DFT results

r²SCAN+U gives trigonal Np2SrRb3O9 [P3m1, #156] a V/N of 16.9 Å³ per atom.
r2SCAN gives monoclinic NiCoZr4P2 [Pm, #6] a stiffness matrix element C46 of 7.3 GPa.
r2SCAN gives orthorhombic GaMnZr [Imma, #74] a magnitude of the Mn quadrupole coupling constant of 21.3 MHz, a highest pure quadrupole resonance frequency of manganese of 5.88 MHz, a main component V_zz of the EFG tensor at Ga of 5.29 ×10²¹ V/m², an EFG asymmetry (Ga) of 0.72, a magnitude of the Ga quadrupole coupling constant of 21.9 MHz and a highest pure quadrupole resonance frequency of gallium of 11.9 MHz.
r2SCAN predicts that tetragonal InPd2Sr5 [I4/mcm, #140] has a mean Bader atomic volume of strontium of 24.4 Å^3, a mean Bader atomic volume of palladium of 39.7 Å^3 and a mean Bader atomic volume of indium of 68.8 Å^3.